DFT results

Mn on free-standing 1L h-BN with a V_B whose 3 under-coordinated rim atoms are replaced by O
functional: RPBE on r2SCAN+rVV10 geometries
remark: the same calculation in r2SCAN+rVV10 missed its lab check
maximum binding energy over all sites, relative to the free atom (positive = bound): -0.24 eV
ETS − E_free atom for penetration through the sheet: 2.46 eV
most favourable site energy, adatom on the perfect sheet taken as zero: 0.17 eV
energy change from an adatom on the pristine sheet to the transition state for crossing the sheet: 2.39 eV

isolated slab with 6 metal-atom layers built from bulk ferroelectric Pca21 Hf0.5Zr0.5O2 in the (001) orientation, polar axis c, Hf and Zr in alternate planes, with 1 × (O replaced by 2 F) on each face per 26 Å² cell, faces named by its polarization as cut
functional: LDA on r2SCAN+rVV10 geometries
remark: not checked against measurements; the film left that phase as it relaxed, and what it became depends on the search
surface excess energy per unit area, averaged over the top and bottom surfaces and referenced to the crystal and free HF and H2O at 0 K: 0.089 J/m^2
relative energy (references: monoclinic P21/c bulk, free HF and free H2O, 0 K): 68.4 meV per cation
vacuum level step across the film (positive-polarization side minus negative-polarization side): -0.16 eV

H-covered Si(001)-2×1, band of the bend of H bonded to two Si (the lower in wavenumber of 2 such; one mode per cell) at the reacting site after the step H* + H* → H2(g) (with both atoms from the first of two neighbouring top atoms that aren't dimerised (SiH-H and SiH-H); each site atom also has an outer H), 2.4 nm² cell
functional: GGA-PBEsol
remark: the product may have lower forms
harmonic wavenumber: 534 1/cm

a-Ga-Zn-O (cation ratio Ga:Zn = 5:1), O atom (neighbours Ga at 1.90 Å (which has 6 O), Ga at 1.93 Å (5 O), Ga at 2.10 Å (6 O), Zn at 2.13 Å (4 O); 2.58 Å from the defect) at interstitial H (charge 0; as H on metal; nearest metals Zn at 1.8 Å, Zn at 2.3 Å, Ga at 2.5 Å, Ga at 2.9 Å and Ga at 3.1 Å)
functional: r²SCAN
remark: a learned potential made the glass; this form is never the stable one in HSE06
spin-up minus spin-down s-electron count in the atomic PAW sphere: 0.002 electrons
p-electron spin moment of the atom within its PAW sphere: 0.058 electrons

dissociation of adsorbed CCN into C2* and N* on Si-terminated CoSi2(111)
functional: r2SCAN+rVV10//rev-vdW-DF2
remark: the same calculation in rev-vdW-DF2 missed its lab check; the surface itself rearranges
activation barrier relative to the adsorbed reactant: 1.14 eV

4H-silicon carbide, Fe interstitial, 4H polytype, charge -1, spin 1/2, about C1 symmetry, nucleus: Si with 4 C at 1.87 to 1.95 Å and 1 Fe at 2.25 Å, 2.25 Å from the atom with the most spin
functional: r2SCAN on HSE06 geometries
remark: the isotropic part lacks core polarization
A_iso(²⁹Si): 10.4 MHz
²⁹Si anisotropic hyperfine parameter b (with A∥ = a + 2b): -1.04 MHz

amorphous InGaZnO4 of low density (5.53 g/cm³), In atom (neighbours O at 2.07, 2.13, 2.14, 2.24 and 2.27 Å; nearest metal Ga at 3.02 Å; 7.21 Å from the defect) at an O vacancy holding one H (charge 0; as H on metal; the missing O was bonded to 1 In and 2 Ga; nearest metals Ga at 1.7 Å, In at 2.3 Å, Ga at 2.5 Å, Ga at 3.5 Å and Zn at 3.6 Å)
functional: r²SCAN
remark: not checked against measurements; a learned potential made the glass; it may ionize in a larger cell; this method's Ga and In couplings were 30 to 70% too small in two measured radicals; the isotropic part lacks core polarization; this form is never the stable one in HSE06
¹¹⁵In Fermi contact hyperfine coupling: 169 MHz
smallest-magnitude principal value of the ¹¹⁵In hyperfine tensor: 167 MHz
¹¹⁵In A-tensor principal value (middle by absolute value): 168 MHz
largest-magnitude eigenvalue of the In-115 hyperfine matrix: 171 MHz

(0001) face of ruthenium with 0.25 monolayer of atomic oxygen in a (2×2) superstructure on threefold hcp sites, reaction AlMe3 → AlMe2* + Me* (dissociative adsorption), 1.01 nm² cell
functional: r2SCAN+rVV10
ZPE correction to the reaction energy, separated reactants → product: 0.02 eV